Calculated properties

the Bethe-Salpeter equation (on r²SCAN's bands, from HSE06's gap) gives TeF4 in P212121 (gap: HSE06) a photon energy of the first bright exciton (counted from HSE06's gap) of 4.32 eV.

HSE06 gives Li4Mn(BO3)2 in Pnnm a volume of 9.3 Å³/atom.

r2SCAN predicts that the (111) surface of NiB (nickel monoboride) in Cmcm (remark: on (111), N next to B, H to Ni) has a barrier to splitting adsorbed NH3 in r2SCAN of 1.08 eV, a barrier to splitting gaseous NH3 in r2SCAN of 0.18 eV and a transition-state energy for splitting NH3 in r2SCAN of 0.185 eV.

Slack's formula on r²SCAN+U's elastic constants predicts that Ba3VO5 in I4/mcm has a lattice thermal conductivity at 300 K by Slack's formula of 2.3 W/(m K).

r2SCAN gives HgMgO2 in R-3m a computed least direct gap of 2.86 eV.

r²SCAN+rVV10 predicts that RuCuO4 in Cmmm (remark: with most of the surface rearranged) has a mean surface energy of the equilibrium shape of 0.974 J/m², a share of the equilibrium shape on its main form of face of 60 %, an elongation of the equilibrium shape of 1.08 and a formation energy of a 5 nm particle of -0.825 eV per atom.

r2SCAN gives La2SrO4 in Fd-3m a shear modulus of 33 GPa and a Young's modulus of 88 GPa.

r2SCAN gives the (001) surface of NaBaBO3 in C2/m (remark: may be polar) a surface energy of 0.92 J/m2.